Computed values

| crystal | symmetry | method | remark | energy relative to the composition-weighted average of Rb2Ga2SiGe and Rb2Al2SiGe in their P-6m2 forms [meV/atom] |
|---|---|---|---|---|
| Rb2AlGaSiGe | Cm | r2SCAN-L | doubtful: it includes the strain energy of another functional's geometry | 1.617 |